Simulation summary

Pt5Co (Cmmm, #65) was studied in WC, where its calculated band gap equals 0.0 eV.
Within PBEsol+DMFT, ScMnSn (Pnma) is found to have a calculated band gap of 0.0 eV.